Si (silicon), Au substitutional complexed with F in an interstitial position, charge +1, spin 1/2, about Cs symmetry, nucleus: Si with 4 Si at 2.34 to 2.37 Å, 5.6 Å from the atom with the most spin | HSE (remark: the isotropic part lacks core polarization) | ²⁹Si A-tensor principal component of least magnitude: -21.5 MHz | ²⁹Si principal hyperfine coupling constant (intermediate in magnitude): -21.8 MHz | largest-magnitude principal component of A(²⁹Si): -23.8 MHz